DFT results

trigonal Sn₂CuPd [P3̄m1] was studied in r2SCAN, where its bulk modulus equals 102 GPa.
Within PBEsol, PtAu [P4/mmm] is found to have a bulk modulus of 228 GPa.
cubic ordered AlAs₀.₇₅P₀.₂₅ [P4̄3m] was studied in LDA, where its bulk modulus equals 79 GPa.
hexagonal GaBNAs [P6̄m2] (+0.5% biaxial strain in the (0001) plane) was studied in PBE+D3(BJ), where its bulk modulus equals 70 GPa.
NbIr [P4/mmm] was studied in PBEsol, where its bulk modulus equals 283 GPa. In experiments on it, the bulk modulus is 301 GPa (CuAu type).
cubic Sr [Fm3̄m] was studied in PBEsol, where its bulk modulus equals 13 GPa. Experimentally, it has a bulk modulus of 11.6 GPa (300 K).
tetragonal Zr₃CN₂ [I4/mmm] was studied in PET-OMat-S (machine-learned potential), where its bulk modulus equals 232 GPa.
trigonal Al₃CuPt [P3m1] was studied in PET-OMat-S (machine-learned potential), where its bulk modulus equals 122 GPa.
Within LDA, rock salt SrSe is found to have a bulk modulus of 50 GPa. As measured, it has a bulk modulus of 43 GPa (rock-salt).
cubic AgSc₃N [Pm3̄m] was studied in PET-MAD-S 1.6 (machine-learned potential), where its bulk modulus equals 119 GPa.
Within PBEsol, rock salt HfC is found to have a bulk modulus of 256 GPa. In experiments on HfC (Fm-3m), the bulk modulus is 241 GPa (298 K).
tetragonal GaInB₂N₄ [I4̄] was studied in PET-OMAD-S (machine-learned potential), where its bulk modulus equals 244 GPa.